First-principles data

DD-PBE0 on HSE06 geometries gives an Al-for-Si substitution (Al_Si) in beta-silicon nitride (charge 0, spin 1/2, about Cs symmetry, nucleus: N with 3 Si at 1.74 to 1.76 Å, 2.82 Å from the atom with the most spin, mean of 2 alike) an isotropic part of the nitrogen-14 hyperfine tensor of 7.18 MHz, a ¹⁴N anisotropic hyperfine constant b (A∥ = a + 2b) of 6.17 MHz, a C_Q(¹⁴N) of -1.29 MHz and a site spin magnetisation (Voronoi-cell integration) of 0.108 electrons.
r²SCAN+rVV10 predicts that tetragonal (P42/nmc) Hf0.5Zr0.5O2 (clamped to the polar phase's (001) plane at +1% biaxial strain, in its own lowest orientation, one quasi-random Hf16Zr16O64 cell) has an effective coordination number of Hf of 6.1, a mean interatomic distance from Hf to its bonded neighbors of 2.130 angstrom, an effective coordination number of Zr of 6.2, a mean interatomic distance from Zr to its bonded neighbors of 2.144 angstrom, an effective coordination number of O of 3.1 and a mean interatomic distance from O to its bonded neighbors of 2.137 angstrom.